DFT results

AsSeO (I4/mmm, #139) / GGA-PBEsol / D(E) averaged from about 0.2 eV below to about 0.2 eV above EF: 0.120 states/eV per atom
Mn (P63/mmc, #194), under a pressure of 10 GPa, starting symmetry P63/mmc / GGA-PBEsol / D(E) averaged from about 0.2 eV below to about 0.2 eV above EF: 1.293 states/eV per atom
Ca2Au5Al2 (P4/mmm, #123) / GGA-PBEsol (remark: doubtful) / D(E) averaged from about 0.2 eV below to about 0.2 eV above EF: 0.397 states/eV per atom
Cd2WVN4 (P-6m2, #187) / r²SCAN / D(E) averaged from about 0.2 eV below to about 0.2 eV above EF: 0.262 states/eV per atom / spin polarisation of the electronic states near the Fermi level: -51.90 % / max. atomic spin moment ms: 0.944 μ_B